Simulation summary

Q: What does PBEsol at r²SCAN's lattice give for interstitial O in cubic Y2O3 (Ia-3) (charge +2, C1 symmetry, local vibrational mode: the 2nd highest of 2, an asymmetric O-O-O stretch) (remark: its lab check passed, but had no case like this)?
A: The harmonic wavenumber is 627 cm-1.

Q: What does RPBE//r²SCAN+rVV10 give for the reaction OH* + H2O2 → OOH* + H2O (surface group's replacement) on hydroxylated α-Al2O3(0001), with 15.3 bridging OH per nm² (1.37 nm² cell) (remark: not checked against measurements; the product isn't quite the equation's)?
A: The reaction energy (from the separated reactants to the separated products) is 1.52 eV, the reaction energy (from the separated reactants to the adsorbed products, before desorption) is 1.21 eV and the desorption energy of the gaseous product is 0.30 eV.